{"compound": "Mg2CdZn2Se5", "space_group": "I-4m2", "method": "hybrid DFT (HSE06)", "lattice constant a [Å]": 4.153, "unit-cell parameter c [Å]": 29.55, "mass per unit volume [g/cm³]": 4.474, "average nearest-neighbor distance ⟨dNN⟩ [Å]": 2.533, "shortest Mg–neighbor distance in the first coordination shell [Å]": 2.559, "longest Mg bond length in the first coordination shell [Å]": 2.566}